Calculated properties

At the scalar-relativistic r²SCAN level, an isolated Sr⁰–In⁰ atom pair (projectile: Sr, target: In at rest, energy: lab frame, scattering: classical, potential: repulsive part, state: lowest found) (remark: not checked against measurements) shows a −(1/N)(dE/dx)_n at E = 176 eV of 456 eV Å², a −(1/N)(dE/dx)_n at E = 529 eV of 840 eV Å², a −(1/N)(dE/dx)_n at E = 1763 eV of 1570 eV Å² and a −(1/N)(dE/dx)_n at E = 5289 eV of 2470 eV Å².
According to PBEsol, randomly placed C atoms on N sites in Ta2N (space group P-3m1) (12.1 per 100 lattice sites, or 36% of the N sites) has a r.m.s. atomic displacement √⟨u²⟩ relative to the lattice sites of 0.02 angstrom and a largest principal strain against the perfect crystal at equal volume (in any cell, uncertain by up to 2 points) of 0.3 %.
At the rev-vdW-DF2 level, MoOCl adsorbed on Si-terminated hexagonal MoSi2(10-11) shows a d_Mo–O of the adsorbed species of 2.09 angstrom.
According to ωB97M-V//ωB97X-D3(BJ), the gas-phase dissociative electron attachment e⁻ + IrMeCl3 → IrMeCl2⁻ + Cl (remark: not checked against measurements) has an Eth (thermochemical, 0 K) of -0.49 eV.
At the scalar-relativistic ωB97M-V level, an isolated Li⁰–Ar⁰ atom pair (lowest electronic state found, relative to the separated-atom limit) (remark: not checked against measurements) shows a potential energy of interaction with the atoms 0.25 Å apart of 909.9 eV, a potential energy of interaction with the atoms 0.3 Å apart of 632.2 eV, a potential energy of interaction with the atoms 0.35 Å apart of 448.8 eV, a potential energy of interaction with the atoms 0.4 Å apart of 324.7 eV, a potential energy of interaction with the atoms 0.45 Å apart of 239.9 eV and a potential energy of interaction with the atoms 0.5 Å apart of 181.2 eV.
At the ωB97M-V//ωB97X-D3(BJ) level, the gas-phase ion-pair formation e⁻ + PMe2Ph → PMePh⁺ + CH3⁻ + e⁻ (remark: not checked against measurements) shows an Eth (thermochemical, 0 K) of 10.06 eV.
At the B3LYP-D4/C-PCM level, the second intermediate in the aqueous cleavage of the Si-O bond of SiF3-OB(OH)2 (a cluster model of borosilicate glass) by water (helped by H3PO4) (3 further explicit waters, etchant at 1 mol/L, associative path; at this point: adduct) shows a r(Si–O_leaving) of 1.661 angstrom.
At the rev-vdW-DF2//r²SCAN+rVV10 level, the etch step (*Si)3SiBr + Br(g) → (*Si)2SiBr2 + *Si• (Br• breaking the Si-Si back bond) on (111) surface of silicon with one Br atop every top-layer Si atom (1.15 nm² surface cell) (remark: not checked against measurements; without the halogen atom's spin-orbit coupling) shows an adsorption energy before reaction (negative if bound) of -0.50 eV and a reaction energy from the separated reactants to the product, at the best site found of 1.33 eV.
At the PBE0-D3(BJ)//ωB97X-D3(BJ) level, gaseous V(O)Me3 (name: trimethyloxovanadium) (remark: not checked against measurements) shows an IP_vert of 10.01 eV, an adiabatic ionisation energy to the rearranged cation of 7.35 eV, a vertical electron affinity of 0.93 eV, an adiabatic electron affinity EA_ad of 1.49 eV and a vertical electron detachment energy of the anion of 1.94 eV.
At the rev-vdW-DF2//r²SCAN+rVV10 level, the reaction Sc* + Hacac(g) → Sc(acac)* + H* (on O) at a top Sc atom (originally bonded to 5 O) on clean Sc2O3(111) surface of the bixbyite phase (1.67 nm² surface cell) (remark: not checked against measurements; a state may be metastable) shows a reaction energy of the ligand uptake step of -1.98 eV.
According to r²SCAN with half a core hole, the O atom (of those within 4 Å) whose 1s level changes most at an O vacancy (charge +2) in amorphous InGaZnO4 of low density (4.75 g/cm³) (remark: such values missed their lab check; a learned potential made the glass; some sites include a lasting rearrangement of the glass) has an arithmetic mean of the oxygen K-edge onsets of 15 sites (defined at 0.25 Mb, 1 eV spectral broadening, energy axis calibrated with the measured ZnO peak) of 531.59 eV, a min E_onset of the O K edge (15 sites, σ_abs = 0.25 Mb, broadening 1 eV, aligned to exp. ZnO peak) of 529.96 eV, an upper end of the range of oxygen K-edge onsets across 15 sites (defined at 0.25 Mb, 1 eV spectral broadening, energy axis calibrated with the measured ZnO peak) of 532.50 eV, a site-to-site variation in the oxygen K-edge onset (1σ, 15 sites) of 0.70 eV, a mean O K-edge centroid energy for 15 sites (528–548 eV window, 1 eV broadening, calibrated against the experimental ZnO peak) of 538.76 eV and an O K-edge NEXAFS centroid position over 528–548 eV, lowest among 15 sites, after broadening by 1 eV and aligning to the peak measured for ZnO of 538.13 eV.
At the r²SCAN+rVV10 level, a parallel-oriented WSe2 bilayer during a lateral shift of its top layer from AbA BcB to AbA CaC stacking (out-of-plane pressure of 1 GPa, stacking labeled bottom to top, anions in uppercase) (remark: not checked against measurements) shows a shear-type domain boundary energy (Frenkel-Kontorova) of 1.074 eV/nm, a tensile domain wall energy (Frenkel-Kontorova model) of 1.693 eV/nm and a width of a tensile stacking boundary according to the Frenkel-Kontorova model of 5.90 nm.
According to r²SCAN on r²SCAN+rVV10 geometries, a surface Ru atom (bonded to 6 Al and 4 Ru, and to Al of the adsorbate; level with the adsorbate-free surface's top heavy atom) beside intact adsorbed AlHMe2 on pristine RuAl(110) (at a coverage of 1.00/nm²) (remark: partly dissociated, with a bond stretched by over 18%; at best metastable, as a reacted form is lower) has a Ru Bader charge (ground state) of -2.01 e and a Bader charge on Ru in the core-hole state, including the charge of the hole of -1.79 e.
According to PBE0-D3(BJ), the gas-phase reaction Se(OEt)2 → Se(OEt) + OEt has a R(Se-O_LG) in the reactant, LG = leaving group of 1.777 angstrom, a Wiberg-Mayer bond order to the leaving group (total) of 0.88, a reciprocal of the compliance constant of the bond that breaks of 355 N/m, an atoms-in-molecules (AIM) charge on the leaving ligand in the reactant of -0.48 e and a vertical bond dissociation energy, electronic energy only of 252 kJ/mol.
According to harmonic transition-state theory on r²SCAN+rVV10//rev-vdW-DF2, the reaction CoCp2* → Co(cyclo[CCHCHCHCH])(Cp)* + H* on Co(0001) (remark: the same calculation in rev-vdW-DF2 missed its lab check on barriers; it probably has a faster way to split) has a log10 k_fwd (s⁻¹) at 200 °C of 10.3, a log10 k_fwd (s⁻¹) at 300 °C of 10.6, a log10 k_fwd (s⁻¹) at 400 °C of 10.9 and a log10 of the reactive uptake coefficient per gas-surface collision at T = 300 °C of 0.0.
According to one-shot HSE06 on r²SCAN+rVV10 orbitals and geometries, free-standing Al2O3(100) (θ parent phase, C2/m, thickness of 6 cation layers) (2 H2O adsorbed per side per 33 Å², (2×1) surface unit cell, indices of the 11.8 × 2.9 × 5.6 Å bulk cell) (remark: not checked against measurements; sensitive to the arrangement of H; the k-mesh can miss a band edge) has an E_vac − E_VBM averaged over both surfaces of 6.92 eV, a mean of the top- and bottom-surface EAs of 1.12 eV and a calculated VBM–CBM gap (counting any surface states) of 5.80 eV.